Computed values

r²SCAN gives intermetallic Ca3ZnAl (Cmcm) a stiffness matrix element C44 of 25.7 GPa, a stiffness matrix element C55 of 12.2 GPa and a stiffness matrix element C66 of 23.7 GPa.